Simulation summary

Li5VSi2O9 in P1 by DD-r2SCANH => DD-r²SCANH direct–fundamental gap difference Eg,dir − Eg 0.10 eV
CuAu-ordered CuGaS2 in P-4m2 by DD-r2SCANH with spin-orbit coupling => DD-r²SCANH direct–fundamental gap difference Eg,dir − Eg 0.00 eV
CaY2Se4 in I-42d by DD-r2SCANH with spin-orbit coupling => DD-r²SCANH direct–fundamental gap difference Eg,dir − Eg 0.00 eV
YbCl2 in Fm-3m by DD-r2SCANH with spin-orbit coupling => DD-r²SCANH direct–fundamental gap difference Eg,dir − Eg 0.00 eV
Cs2BeSiS4 in C2 by DD-r2SCANH with spin-orbit coupling => DD-r²SCANH direct–fundamental gap difference Eg,dir − Eg 0.23 eV
Na2CdGeS4 in I-4 by DD-r2SCANH with spin-orbit coupling => DD-r²SCANH direct–fundamental gap difference Eg,dir − Eg 0.00 eV
Na3AgS2 in Ibam by DD-r2SCANH with spin-orbit coupling => DD-r²SCANH direct–fundamental gap difference Eg,dir − Eg 0.30 eV
ScSI in Pmmn by DD-r2SCANH with spin-orbit coupling => DD-r²SCANH direct–fundamental gap difference Eg,dir − Eg 0.14 eV